Computed values

r²SCAN+U predicts that NiSbAsO6 (P-31c) has an O-site V_zz of -12.9 ×10²¹ V/m², a (V_xx − V_yy)/V_zz at the O site of 0.45, a magnitude of the O quadrupole coupling constant of 7.98 MHz and a maximum oxygen nuclear quadrupole resonance (NQR) frequency of 2.31 MHz.
r²SCAN+rVV10 predicts that Ba2BSe4 (P21/m) has a B-site V_zz of 0.67 ×10²¹ V/m², a (V_xx − V_yy)/V_zz at the B site of 0.69, a magnitude of the B quadrupole coupling constant of 0.654 MHz and a maximum boron nuclear quadrupole resonance (NQR) frequency of 0.352 MHz.